Computed values

crystal & case & method & remark & equilibrium charge state for any Fermi level position in the Si gap [e] \\
\hline
a Si dangling bond (backed by three O) with added F near the interface of SiO2 on Si(001) (model 4) & 3.8 Å into the amorphous SiO2 from interface 1 & HISS & one site in one model; shallow levels aren't counted; a lower structure may be missing & 0.00 \\